Simulation summary

orthorhombic Ti<sub>5</sub>NbIr<sub>6</sub> in Immm | MACE-MPA-0 (machine-learned potential) (remark: without LO-TO splitting) | highest zone-center phonon frequency 299 cm⁻¹
rhombohedral Pd<sub>2</sub>AuBi<sub>4</sub> in R-3m, (10-11) facet, 7.8 Å film | mBEEF (remark: doubtful: it includes the strain energy of another functional's geometry) | surface energy 0.43 J/m²
orthorhombic RbNa<sub>5</sub>As<sub>2</sub> in Immm, (010) facet, 8.9 Å film | PBEsol | electron affinity 2.42 eV
Zr3Ti4NiSi8 in Pm, neutral Zr vacancy (site 2 of 3), 32-atom cell | PBEsol | density of states within about 0.4 eV of the Fermi level 0.507 states/eV per atom
hexagonal Ag<sub>2</sub>V<sub>3</sub>S<sub>6</sub>Te in P-62m, Cu substituting for Ag, 1 in 6 | PBEsol | density of states within about 0.4 eV of the Fermi level 0.439 states/eV per atom
triclinic Ga<sub>2</sub>Al<sub>2</sub>P<sub>3</sub>As in P1 | r2SCAN | lattice constant a 3.900 Å | lattice constant b 6.754 Å | lattice constant c 13.50 Å
tetragonal Sr<sub>2</sub>Pt<sub>4</sub>Si<sub>3</sub> in I-4m2, (100) facet, 4.1 Å film | PBEsol | density of states within about 0.2 eV of the Fermi level 0.526 states/eV per atom
FeCo3Si4 in R3, neutral Fe vacancy, 32-atom cell | PBEsol (remark: doubtful) | net spin moment of the cell 1.258 μB